First-principles data

Task: estimate the rev-vdW-DF2 result for AuS₂TaO₇ (Cmcm, No. 63).
Answer: average volume per atom 13.9 Å^3/atom